Q: What does DFT-r2SCAN give for rhombohedral Al5Ti3N8 [R-3m]?
A: The magnetic moment is 0.00 μB per atom.

Task: estimate the DFT-r2SCAN result for Ca3N2 [P-3m1].
Answer: magnetic moment 0.00 μB per atom

Q: What does r2SCAN+D4 give for La4Ir2I [R-3m]?
A: The magnetic moment is 0.00 μB per atom.

Task: estimate the DFT-r2SCAN result for Mg2HgZnSe4 [I-42m].
Answer: magnetic moment 0.00 μB per atom

Q: What does DFT-r2SCAN give for cubic Zr2MoIn [Fm-3m]?
A: The magnetic moment is 0.00 μB per atom.

Q: What does r2SCAN+rVV10 give for tetragonal CsK2PdF5 [P4/mbm]?
A: The magnetic moment is 0.00 μB per atom.

Q: What does r2SCAN+rVV10 give for orthorhombic KWSbO6 [Ima2]?
A: The magnetic moment is 0.00 μB per atom.

Q: What does DFT-r2SCAN give for monoclinic Sc6Se5S [C2/m]?
A: The magnetic moment is 0.00 μB per atom.